When TeSe<sub>3</sub>O<sub>8</sub> (space group Pm) (uniaxial strain ∥ [010]: +2%) is calculated with r2SCAN+rVV10, the median energy of optical excitations is 7.017 eV.
We ran r2SCAN on GaSc2N3 (space group Imm2) and found that its median energy of optical excitations is 6.175 eV.
When Y<sub>2</sub>Ga<sub>4</sub>ScAlN<sub>8</sub> (space group Amm2) (uniaxial strain ∥ [001]: -3%) is calculated with r2SCAN, the median energy of optical excitations is 6.444 eV.
When Mg<sub>2</sub>C<sub>3</sub> (space group Pnnm) (3 GPa) is calculated with mTASK, the median energy of optical excitations is 6.074 eV.
We ran MGGAC on orthorhombic CsPbBr<sub>3</sub> (uniaxial strain ∥ [010]: -2.4%) and found that its median energy of optical excitations is 7.143 eV.
When Rb2NaCoH6 (space group P-3m1) is calculated with r2SCAN, the median energy of optical excitations is 6.837 eV.
We ran HSE06 on InGa<sub>2</sub>AlSb<sub>4</sub> (space group Fmm2) and found that its median energy of optical excitations is 3.755 eV.
We ran TASK on SrHfSe<sub>3</sub> (space group Amm2) (using the BaHfSe<sub>3</sub> cell parameters) and found that its median energy of optical excitations is 4.514 eV.